DFT results

InMe3 adsorbed on bare IrO2(110), coverage 0.83 per nm², reacted: split into InCH3 (on Ir and O), CH3 (on O) and CH3 (on Ir), 2 In-C bonds opened; rev-vdW-DF2 (remark: distant slab atoms move, so it may depend on the cell's size; the thin slab distorts); shortest bond length between an In atom of the adsorbate and an Ir atom of the surface 2.62 Å